DFT results

Within one-shot HSE06 on r2SCAN+rVV10 orbitals and geometries, an isolated slab with 6 metal-atom layers built from bulk P21/c HfO₂ in the (010) orientation (adsorbate density 2 HCl/26 Å² on each face) (remark: not checked against measurements; sensitive to the arrangement of H; the k-mesh can miss a band edge) is found to have an electron affinity (from the bulk band edge, mean of both faces) of 3.43 eV.